DFT results

gas-phase reaction SnH2 → Sn + H2 by ωB97M-V (remark: not checked against measurements; spin-contaminated; the products need a change of spin) → activation enthalpy at 298 K (one step) 131.5 kJ/mol, Gibbs energy of activation at 298 K and 1 bar (one step) 133 kJ/mol, Gibbs energy of activation at 500 K and 1 bar (one step) 134 kJ/mol, Gibbs energy of activation at 700 K and 1 bar (one step) 135 kJ/mol, activation entropy at 298 K and 1 bar (one step) -4 J/(mol K)
gas-phase reaction Al(dmap)Cl2 → Al(CH3N(CH2)CH3)Cl2 + CH3CHO, dmap: 1-dimethylamino-2-propoxide by optB88-vdW//PBE0-D3(BJ) (remark: the same calculation in ωB97M-V missed its lab check on main-group barriers; the saddle lies below the separated products) → activation enthalpy at 298 K (one step) 237.7 kJ/mol
gas-phase reaction SiH2Cl2 + NH3 → SiHCl2(NH2) + H2 by ωB97M-V//PBE0-D3(BJ) (remark: not checked against measurements; the barrier from the reactants' complex may be much higher) → activation enthalpy at 298 K (one step, from separated reactants) 144.6 kJ/mol, Gibbs energy of activation at 298 K and 1 bar (one step, from separated reactants) 187 kJ/mol, Gibbs energy of activation at 500 K and 1 bar (one step, from separated reactants) 216 kJ/mol, Gibbs energy of activation at 700 K and 1 bar (one step, from separated reactants) 245 kJ/mol
gas-phase silyl group transfer between SiHCl3 and SiH4 producing SiH3SiHCl2 and HCl by CCSD(T)//ωB97X-D3(BJ) (remark: not checked against measurements) → activation enthalpy at 298 K (from separated reactants, singlet path) 261.2 kJ/mol
the gas-phase reaction AsH2(tBu) + HF → AsH(tBu)F + H2 by CCSD(T)//PBE0-D3(BJ) (remark: not checked against measurements; the barrier from the reactants' complex may be much higher) → activation enthalpy at 298 K (one step, from separated reactants) 218.8 kJ/mol
gas-phase abstraction Ir(EtCp)(chd) + OH → Ir(cyclo[CH2CHCHCHCHCH])(EtCp) + H2O, chd: 1,3-cyclohexadiene by r2SCAN-D4//ωB97X-D3(BJ) (remark: the same calculation in ωB97M-V missed its lab check on activation energies; part of the path wasn't followed, so the barrier may be higher) → activation enthalpy at 298 K (from separated reactants, doublet path) -69.4 kJ/mol
gas-phase reaction BiH2(hmds) → BiH + SiMe3(NHSiMe3), hmds: bis(trimethylsilyl)amido by ωB97M-V//PBE0-D3(BJ) (remark: not checked against measurements; the products need a change of spin) → activation enthalpy at 298 K (one step) 145.0 kJ/mol, Gibbs energy of activation at 298 K and 1 bar (one step) 144 kJ/mol, Gibbs energy of activation at 500 K and 1 bar (one step) 145 kJ/mol, Gibbs energy of activation at 700 K and 1 bar (one step) 146 kJ/mol
gas-phase reaction HfI4 + Si(NH2)(OSiH3)3 → Hf(NH2)I3 + SiI(OSiH3)3, second reactant: a molecular model of an amino group on oxide; surface modeled: silicon oxynitride by PBE0-D3(BJ)//ωB97X-D3(BJ) (remark: not checked against measurements; the saddle lies below the separated products; another of the model's groups binds in the highest saddle, which may lie too low) → activation enthalpy at 298 K (from separated reactants, singlet path) 13.7 kJ/mol
gas-phase reaction Sc(Me-amd)Cp2 → Sc(CH3)Cp2 + CH3NCNCH3, Me-amd: N,N'-dimethylacetamidinate by rev-vdW-DF2//PBE0-D3(BJ) (remark: the same calculation in ωB97M-V missed its lab check on main-group barriers; the saddle lies below the separated products; a bond opens before this saddle, over an unknown barrier) → activation enthalpy at 298 K (one step) 219.4 kJ/mol
gas-phase reaction SiF3(OEt) → SiHF3 + MeCHO by PBE0-D3(BJ) (remark: not checked against measurements) → activation enthalpy at 298 K (one step) 295.5 kJ/mol, activation entropy at 298 K and 1 bar (one step) -6 J/(mol K)
gas-phase reaction BH2I → BI + H2 by r2SCAN-D4//PBE0-D3(BJ) (remark: the same calculation in ωB97M-V missed its lab check on main-group barriers; the program warned about an electronic state) → activation enthalpy at 298 K (one step) 346.0 kJ/mol
gas-phase reaction PH2Me → PH + CH4 by ωB97M-V//PBE0-D3(BJ) (remark: not checked against measurements; the program warned about an electronic state; the products need a change of spin) → activation enthalpy at 298 K (one step) 258.0 kJ/mol, Gibbs energy of activation at 298 K and 1 bar (one step) 253 kJ/mol, Gibbs energy of activation at 500 K and 1 bar (one step) 250 kJ/mol, Gibbs energy of activation at 700 K and 1 bar (one step) 247 kJ/mol